DFT results

With r2SCAN meta-GGA, we obtain for BeV$_{4}$Se$_{8}$ [#216] (temperature: 300) a 4-phonon to total scattering rate ratio for heat-carrying modes (phonon BTE, r2SCAN, 300 K) of 2.2 % and a phonon mean free path at 50% cumulative lattice thermal conductivity at room temperature (BTE, r2SCAN) of 159.0 nm. With r2SCAN+rVV10, we obtain for MnGa$_{2}$GeN$_{4}$ [#121] (temperature: 300) a 4-phonon to total scattering rate ratio for heat-carrying modes (phonon BTE, r2SCAN, 300 K) of 4.4 % and a phonon mean free path at 50% cumulative lattice thermal conductivity at room temperature (BTE, r2SCAN) of 357.1 nm. With r2SCAN meta-GGA, we obtain for RuBeSi [#107] (temperature: 300) a 4-phonon to total scattering rate ratio for heat-carrying modes (phonon BTE, r2SCAN, 300 K) of 2.5 %, a phonon mean free path at 50% cumulative lattice thermal conductivity at room temperature (BTE, r2SCAN) of 48.1 nm and a lattice thermal conductivity enhancement on isotopic purification at room temperature (r2SCAN) of 9.6 %.